First-principles data

OZr₃ [R-3c, No. 167] | LDA | formation energy from the elements: -1.63 eV atom⁻¹